Crystal	Symmetry	Case	Method	Remark	Result
diamond cubic Si	Fd-3m	Al on Si's site next to interstitial C, charge -1, Cs symmetry, local vibrational mode: the 2nd highest of 3	r2SCAN meta-GGA	-	mode kinetic energy fraction on the defect C 0.70; kinetic energy fraction of the mode localized on a Si neighbor at 1.75 Å from the defect C 0.20; kinetic energy fraction of the mode localized on a Si neighbor at 1.80 Å from the defect C 0.07; angle between ⟨111⟩ and the displacement of the defect C atom 27 °
beta-Si3N4	P63/m	V_Si–H_i pair, charge -3, Cs symmetry, local vibrational mode: the highest of 2 found about its light atoms, mainly a stretch of N-H	r2SCAN meta-GGA	-	mode kinetic energy fraction on the defect H 0.93; squared amplitude of the normalised mass-weighted eigenvector on one N atom at a distance of 1.03 Å from the defect H 0.07; angle between the c axis and the displacement of the defect H atom 90 °
β-Ga2O3	C2/m	H_i–H_i pair, charge 0, Cs symmetry, local vibrational mode: the highest of 4, mainly a stretch of H-H	r2SCAN meta-GGA	the structure may be metastable in r2SCAN	E_kin(atom)/E_kin(mode) for the other of the two H atoms in the defect 0.50; mode kinetic energy fraction on one of the two defect H atoms 0.50
InGaZnO4	P2/m	N_O–V_In pair, Ga and Zn ordered in rows, charge +2, C1 symmetry, local vibrational mode: the 2nd highest of 3, an asymmetric O-N-O stretch	r2SCAN meta-GGA	-	mode kinetic energy fraction on the defect N 0.64; squared amplitude of the normalised mass-weighted eigenvector on one O atom at a distance of 1.26 Å from the defect N 0.18; squared amplitude of the normalised mass-weighted eigenvector on one O atom at a distance of 1.27 Å from the defect N 0.17
2H-WSe2	-	H_i–H_i pair, 2H polytype, at the measured lattice, charge 0, Ci but nearly C2h symmetry, local vibrational mode: the 3rd highest of 5, mainly a rattling of the whole H2 molecule	r2SCAN meta-GGA	-	E_kin(atom)/E_kin(mode) for the other of the two H atoms in the defect 0.49; mode kinetic energy fraction on one of the two defect H atoms 0.48; inclination to the c axis of the motion of the other atom of the defect's hydrogen pair 87 °
4H-SiC	P63mc	Sc_Si–C_i pair, 4H polytype, charge +1, Cs symmetry, local vibrational mode: the only one, mainly a stretch of C-C	r2SCAN meta-GGA	-	fraction of the mode's kinetic energy on one C atom 1.26 Å from the defect C atom 0.51; mode kinetic energy fraction on the defect C 0.49; angle between the c axis and the displacement of the defect C atom 72 °
HfZrO4	Pc	C_O–H_i pair, polar orthorhombic phase, Hf and Zr in alternate (001) planes, charge +3, at a 3-fold site of O, C1 symmetry, local vibrational mode: the 4th highest of 5	r2SCAN meta-GGA	the structure may be metastable in r2SCAN	mode kinetic energy fraction on the defect C 0.61; squared amplitude of the normalised mass-weighted eigenvector on one O atom at a distance of 1.44 Å from the defect C 0.28; squared amplitude of the normalised mass-weighted eigenvector on one O atom at a distance of 1.46 Å from the defect C 0.10
alpha-quartz SiO2	P3221	B on Si's site next to interstitial Cu, charge 0, C1 symmetry, local vibrational mode: the 3rd highest of 4, mostly of atoms other than the defect's B, in a phonon gap	r2SCAN meta-GGA	-	squared amplitude of the normalised mass-weighted eigenvector on one O atom at a distance of 1.54 Å from the defect B 0.34; squared amplitude of the normalised mass-weighted eigenvector on one O atom at a distance of 1.51 Å from the defect B 0.21; mode kinetic energy fraction on the top contributor of 3 nearby Si atoms 0.18; modal KE fraction (nearby Si, 2nd highest value of 3) 0.09; mode kinetic energy fraction on the defect B 0.06; normalised kinetic energy distribution (KED) weight of the Si atom contributing 3rd most to the mode out of 3 nearby 0.03
corundum (Al2O3)	-	Si_Al–H_i pair, charge 0, C1 symmetry, local vibrational mode: the 2nd highest of 3, a bend or wag of H across its bond to Si	r2SCAN meta-GGA	the structure may be metastable in r2SCAN	mode kinetic energy fraction on the defect H 0.85; squared amplitude of the normalised mass-weighted eigenvector on one O atom at a distance of 1.83 Å from the defect Si 0.06; mode kinetic energy fraction on the defect Si 0.03; angle between the c axis and the displacement of the defect H atom 63 °
HfSiO4	I41/amd	interstitial H next to interstitial H, charge -2, C2 symmetry, local vibrational mode: the 4th highest of 4, shared by the defect's H and H	r2SCAN meta-GGA	-	E_kin(atom)/E_kin(mode) for the other of the two H atoms in the defect 0.51; mode kinetic energy fraction on one of the two defect H atoms 0.44; inclination to the c axis of the motion of the other atom of the defect's hydrogen pair 25 °
monoclinic ZrO2	-	V_O–H_i pair, charge 0, at a 3-fold site of O, C1 symmetry, local vibrational mode: the highest of 2	r2SCAN meta-GGA	the H fills the vacancy	mode kinetic energy fraction on the defect H 0.99
wurtzite GaN	-	B_Ga–H_i pair, charge +1, Cs symmetry, local vibrational mode: the 7th highest of 13	r2SCAN meta-GGA	may lie within the host's longitudinal optical band	mode kinetic energy fraction on the defect B 0.54; proportion of the vibrational mode's kinetic energy carried by an N neighbour 1.52 Å away from the B of the defect (greatest share of 3 such neighbours) 0.10; fractional contribution to the mode's kinetic energy from the 2nd largest contributor of 3 nitrogen atoms 1.52 Å from the defect's boron 0.10; fractional contribution to the mode's kinetic energy from the 3rd largest contributor of 3 nitrogen atoms 1.52 Å from the defect's boron 0.09; angle between the c axis and the displacement of the defect B atom 74 °
baddeleyite-type HfO2	-	V_Hf–H_i pair, charge -1, at a 3-fold site of O, C1 symmetry, local vibrational mode: the 3rd highest of 3, shared by the defect's O and H	r2SCAN meta-GGA	the structure may be metastable in r2SCAN; the structure changed as it relaxed	mode kinetic energy fraction on the defect H 0.50; mode kinetic energy fraction on the defect O 0.21; mode kinetic energy fraction on O at 1.47 Å from the defect's O 0.18; squared amplitude of the normalised mass-weighted eigenvector on one O atom at a distance of 0.97 Å from the defect H 0.07
cubic In2O3	-	C_O–C_O pair, charge +4, C1 symmetry, local vibrational mode: the highest of 6 found about its light atoms, shared by the defect's C and C	r2SCAN meta-GGA	further local modes may be missing	fractional contribution to the mode kinetic energy from the defect's carbon closest to oxygen 0.66; kinetic energy distribution (KED) fraction for the defect C atom that is nearest to C 0.31; displacement angle θ from ⟨111⟩ (defect C nearest O) 18 °